Ca3 In3 Ir2 in Pnma by r2SCAN meta-GGA → PDOS(E_F) of calcium 3d orbitals per eV per atom of Ca 0.28, PDOS(E_F) of iridium 5d orbitals per eV per atom of Ir 0.49, PDOS(E_F) of indium 5s orbitals per eV per atom of In 0.039, PDOS(E_F) of indium 5p orbitals per eV per atom of In 0.55
Er1 K1 S2 in R-3m by r²SCAN+rVV10 (remark: 4f levels left out) → E_hull 0.0 meV atom⁻¹, crystal density 4.52 g/cm³
InGaBi2 in C2/m by r²SCAN+rVV10 → elastic constant C46 1.6 GPa
Ga3 Ge1 in P63/mmc by r2SCAN meta-GGA → Ga 4s PDOS per atom integrated over occupied states 1.3, band center ε_4s − E_F of occupied Ga states -5.06 eV, Ga 4p PDOS per atom integrated over occupied states 1.7, band center ε_4p − E_F of occupied Ga states -4.75 eV, Ge 4s PDOS per atom integrated over occupied states 1.5, band center ε_4s − E_F of occupied Ge states -7.37 eV
Yb4Ge3O9F6 in Cmcm by r2SCAN meta-GGA → E_hull 0.0 meV atom⁻¹, energy of cohesion 5.39 eV/atom, crystal density 7.03 g/cm³, formation energy with SOC -3.110 eV/atom
Bi1 O6 Sc1 Sr2 in P21/c by r2SCAN meta-GGA → compression modulus 141 GPa
Ga1 In1 Y4 in P21/m by r2SCAN meta-GGA → worst-axis ρ_0λ 86.9 ×10⁻¹⁶ Ω m², degree of transport spin polarisation -3 %
Eu1 Li1 O9 P3 in P-1 by r2SCAN meta-GGA → principal component of the electric field gradient at the lithium site -0.086 ×10²¹ V/m², asymmetry parameter η of the Li EFG tensor 0.66, Li NQCC (absolute value) 0.083 MHz, Li NQR frequency ν_NQR (highest line) 0.044 MHz, principal component of the electric field gradient at the europium site 16.4 ×10²¹ V/m², asymmetry parameter η of the Eu EFG tensor 0.18
Ba1 Fe4 O7 Yb1 in P21 by r²SCAN+U → principal component of the electric field gradient at the barium site -8.21 ×10²¹ V/m², asymmetry parameter η of the Ba EFG tensor 0.15, Ba NQCC (absolute value) 46.9 MHz, Ba NQR frequency ν_NQR (highest line) 23.5 MHz
La1 Se3 V1 in Pnma by r2SCAN meta-GGA → MFA critical temperature T_c 826 K, paramagnetic Curie temperature θ_p 826 K, magnon bandwidth 366 meV
Cu3 Pt2 in C2/m by r2SCAN meta-GGA → mean Bader atomic volume of platinum 17.1 Å3, mean Bader atomic volume of copper 10.6 Å3
Au8 Cu2 Mg1 in C2/m by r2SCAN meta-GGA → interband part of Im ε(ω) at a photon energy of 3 eV 7.3, interband part of Im ε(ω) at a photon energy of 5 eV 4.8
As2 P1 Sb1 in R3m by r²SCAN+rVV10 → PDOS(E_F) of antimony 5s orbitals per eV per atom of Sb 0.022, PDOS(E_F) of antimony 5p orbitals per eV per atom of Sb 0.063, PDOS(E_F) of arsenic 4s orbitals per eV per atom of As 0.017, PDOS(E_F) of arsenic 4p orbitals per eV per atom of As 0.069, PDOS(E_F) of phosphorus 3p orbitals per eV per atom of P 0.054
CoRhPd2As2 in P-4m2 by r2SCAN meta-GGA → mean imaginary part of the interband dielectric function from 800 to 2500 nm 31
Nb1 Pd1 Pt1 Ta1 in P4mm by r2SCAN meta-GGA → total DOS at the Fermi energy calculated with SOC 0.54 per eV per atom
Ga4 Ni1 Ru3 in Pmmm by r2SCAN meta-GGA → principal component of the electric field gradient at the nickel site -1.11 ×10²¹ V/m², asymmetry parameter η of the Ni EFG tensor 0.07, Ni NQCC (absolute value) 4.36 MHz, Ni NQR frequency ν_NQR (highest line) 2.18 MHz